{"formula": "TaVH", "sg": "Fdd2", "xc": "DFT (PBE)", "electronic DOS in a window of about ±0.4 eV centered on the Fermi energy [states/eV per atom]": 0.627}
{"formula": "Cd2AsCl", "sg": "P3m1", "case": "Cu(Cd) (3-fold site), -1.2% biaxial strain in the (0001) plane (indexed on the ordered cell), 25% Cu doping", "xc": "DFT (PBE)", "a [angstrom]": 4.454, "avg. dopant–NN distance (3 neighbors) [angstrom]": 2.572}
{"formula": "NbWMo", "case": "thin (010)-oriented layer, thickness: approx. 9 Å, indexing: ordered cell, substitution: Ta for outermost Mo", "xc": "revPBE", "calculated energy band gap [eV]": 0.0}
{"formula": "Ba2TiSnO6", "sg": "Fm-3m", "xc": "DFT (PBE)", "static relative permittivity": 36}
{"formula": "ScGe2SbTe5", "sg": "P3m1", "case": "neutral Sc(Sb), 36-atom cell, μ_i = μ_i(pure element)", "xc": "SevenNet-0 (machine-learned potential)", "remark": "doubtful: it includes the strain energy of another functional's geometry", "ΔE_f [eV]": -2.1}
{"formula": "L12 Fe3Ni", "sg": "Pm-3m", "xc": "DFT (r2SCAN)", "electronic DOS in a window of about ±0.4 eV centered on the Fermi energy [states/eV per atom]": 0.847, "spin polarization near the Fermi level [%]": -69.03, "maximum site-projected spin moment [Bohr magnetons]": 2.771}
{"formula": "YVRu2", "sg": "P4/mmm", "case": "(110)-oriented surface, d_slab = 6.5 Å", "xc": "SevenNet-0 (machine-learned potential)", "surface energy per unit area [J/m²]": 1.3}
{"formula": "Ni3Al4", "sg": "C2/m", "case": "(001)-oriented surface, d_slab = 4.5 Å", "xc": "DFT (PBEsol)", "surface energy per unit area [J/m²]": 1.6}
{"formula": "HfZrTiN3", "sg": "P3m1", "case": "Ta(Zr), 1 out of 4", "xc": "DFT (PBEsol)", "electronic DOS in a window of about ±0.4 eV centered on the Fermi energy [states/eV per atom]": 0.340}
{"formula": "GeAsSe", "case": "sheet", "xc": "r²SCAN+D3(BJ)", "conduction band minimum below the vacuum level [eV]": 3.7}
{"formula": "GaAl4As5", "sg": "Cm", "xc": "PET-OMat-S (machine-learned potential)", "remark": "without LO-TO splitting", "highest-frequency Γ mode without LO–TO splitting [cm-1]": 360}
{"formula": "VW2CN2", "sg": "Amm2", "case": "(010)-oriented surface, d_slab = 8.5 Å", "xc": "DFT (PBEsol)", "mean nearest-neighbor separation [angstrom]": 2.075, "extent of the slab's atomic coordinates along the surface normal [angstrom]": 7.006, "minimum distance between any two atoms [angstrom]": 1.961}
{"formula": "NaLiMgC2O6", "sg": "R3", "xc": "SevenNet-0 (machine-learned potential)", "bulk modulus K [GPa]": 37}
{"formula": "Li4NH", "sg": "I41/a", "case": "(001) surface, 9.8 Å film", "xc": "DFT-LDA", "VBM depth below vacuum [eV]": 2.6}
{"formula": "WMoS2Se2", "sg": "Pm", "xc": "SevenNet-l3i5+D3(BJ) (machine-learned potential)", "remark": "without LO-TO splitting", "highest-frequency Γ mode without LO–TO splitting [cm-1]": 415}
{"formula": "hcp Fe", "sg": "P63/mmc", "case": "(0001) surface, 9.5 Å film", "xc": "DFT (r2SCAN)", "remark": "doubtful: it includes the strain energy of another functional's geometry", "surface energy per unit area [J/m²]": 3.2, "measured": "Fe (phase not stated): mean surface energy = 1.95 J/m² (crystal-vapour)"}